Simulation summary

Zr2Nb2CN in P4mm, Hf substituting for Zr (next to 1 N), 5.56% Hf
functional: r2SCAN
unit cell dimension a: 3.152 Å
lattice constant c: 9.147 Å
d_avg (doped site to nearest atom): 2.240 Å
volume change per atom: -0.110 %

(010) orthorhombic NiGe surface in Pnma, no. 62, film 6.9 angstroms in thickness
functional: r2SCAN+rVV10
vacuum work function: 4.70 eV